DFT results

formula & symmetry & system & experiment & theory & remark & computed band gap Eg [eV] \\
\hline
RbMgAs3O6 & R3, #146 & - & - & hybrid DFT (HSE06) & - & 5.00 \\
Ag4S3O3 & P1, #1 & - & - & DFT (PBEsol) & doubtful: the gap is so narrow that the bands may be crossed or inverted & 0.11 \\
CsInS2 & I-4m2 & - & - & hybrid DFT (HSE06) & - & 2.78 \\
V2Al & I4/mmm & - & - & HSEsol+SOC & - & 0.00 \\
ZrAu4 & I4/m, #87 & - & - & hybrid DFT (HSE06) & - & 0.00 \\
6H-SiC & - & +1.6% biaxial strain in the (0001) plane & unstrained SiC (6H, P63mc): band gap = 3.02 eV & DFT (LDA) & - & 1.98 \\
TiMnRhGe & F-43m & - & - & DFT (r2SCAN) & - & 0.40 \\
RhPS & P213, #198 & - & - & DSH & - & 2.02 \\
InAl3N4 & P3m1 & +1.6% biaxial strain in the (0001) plane & - & hybrid DFT (HSE06) & - & 2.68 \\
Sc3Ge & Pm-3m, #221 & - & - & hybrid DFT (HSE06) & - & 0.00 \\
YAu5 & P-62m, #189 & - & - & HISS & - & 0.00 \\
Al2Se2ClBr & Cm, #8 & - & - & TASK & - & 4.89 \\
Sc2HfTe4 & Cmmm, #65 & -1% biaxial strain in the (001) plane & - & BEEF-vdW & - & 0.00 \\
CaGe & Cmcm & -3% biaxial strain in the (001) plane & - & hybrid DFT (HSE06) & - & 0.00 \\
LiCuAl2S4 & I-4, #82 & - & - & MS0 & - & 2.82 \\
IrAg2Cu3 & P2/m, #10 & - & - & HSE12s & - & 0.00 \\
RbReCl6 & R-3, #148 & - & - & DFT (PBEsol) & - & 0.00 \\
Ca2ScTaO6 & P4/mmm & - & - & r2SCAN+D3(BJ)-ATM & - & 3.35 \\
CuO & P42/mmc & - & - & PBEsol+DMFT & - & 2.31 \\
RuB & Immm, #71 & - & - & DFT (PBEsol) & - & 0.00 \\
Zr3C2 & R-3m, #166 & - & - & LDA (VWN) & - & 0.00 \\
BaAs2Bi & C2/m, #12 & - & - & SCAN & - & 0.17 \\
BaMg5P4 & P-3m1 & - & - & hybrid DFT (HSE06) & - & 1.50 \\
MgRuO4F & C2/m, #12 & - & - & PBEsol+SOC & - & 0.00 \\